DFT results

| crystal | symmetry | case | method | calculated band gap [eV] |
|---|---|---|---|---|
| Na2TlNbO4 | I-42m | +2% equibiaxial strain in (110), other strain components zero | DD-RSH-CAM | 5.76 |